Simulation summary

According to LAK on r²SCAN geometries, an O atom (bonded to 2 Ga and 1 Zn; 3.41 Å from the defect) at an O vacancy holding one H (charge +1; as H on metal; the missing O was bonded to 2 In, 1 Ga and 1 Zn; nearest metals In at 2.1 Å, Zn at 2.2 Å, Ga at 2.2 Å, In at 2.8 Å and Ga at 3.3 Å) in amorphous InGaZnO4 generated with a cooling rate of 3 K/ps (remark: such values missed their lab check; a learned potential made the glass; includes a lasting rearrangement of the glass) has a quadrupole coupling C_Q of ¹⁷O of -4.84 MHz.